## intermetallic CuInSn (R-3m, No. 166)
HSE06 hybrid DFT results
remark: doubtful: it includes the strain energy of another functional's geometry
formation energy: 0.08 eV per atom

## BiC3N6Y (Cm, No. 8)
DFT (PBEsol) results
absorption edge at α = 10 μm⁻¹: 2.523 eV
R(589 nm): 24.84 %
n(589 nm): 2.987
optical extinction coefficient at a wavelength of 589 nm: 0.001
n(193 nm): 1.847
optical extinction coefficient at a wavelength of 193 nm: 1.524

## Na2VS2F (C2/m), +2.25% shear strain between [010] and [100]
HSE06 hybrid DFT results
magnetic moment: 0.00 μB/atom

## intermetallic TaRuCoGa (P-43m, No. 215)
HSE06 hybrid DFT results
remark: doubtful: it includes the strain energy of another functional's geometry
formation energy: -0.60 eV per atom

## intermetallic Ba2CdBi2 (Cmc21, No. 36)
r2SCAN meta-GGA results
m_e*: 0.07 m0

## intermetallic Nb2Co7 (C2/m, No. 12)
DFT (PBEsol) results
magnetic moment: 0.61 μB/atom

## AuBaLuS2Te (Cmcm, No. 63)
r2SCAN meta-GGA results
mass density: 7.007 g/cm^3
⟨d_NN⟩: 2.707 angstrom
cell length a: 4.108 angstrom
lattice parameter b: 14.78 angstrom
length of lattice vector c: 10.95 angstrom
mean bond length between the Au site and its 4 nearest neighbours: 2.623 angstrom

## AgCuHgSnTe4 (I-4, No. 82), (001) biaxial strain, ε = +1.5%
DFT (PBEsol) results
ΔE vs. the undeformed cell: 2.796 meV/atom
half-trace of the in-plane stress tensor (compression negative): 1.102 GPa

## molybdenum bromide (MoBr4) (C2/m, No. 12), [001] axis strained uniaxially by +1.6%
HISS results
magnetic moment: 0.20 μB/atom

## Au2In3Sb2 (Fmm2), at 2 GPa
DFT (PBEsol) results
N(E) within ~0.2 eV of E_F: 0.418 states/eV per atom

## TiSi2-type Ge2Ti, (010) biaxial strain, ε = +0.5%
r2SCAN meta-GGA results
N(E) within ~0.2 eV of E_F: 0.339 states/eV per atom
ΔE vs. the undeformed cell: 0.919 meV/atom
half-trace of the in-plane stress tensor (compression negative): 1.768 GPa

## intermetallic Ta5Mn (Cmmm, No. 65), (001) biaxial strain, ε = -3%
SevenNet-l3i5 (machine-learned potential) results
mean atomic volume: 17.0 A^3/atom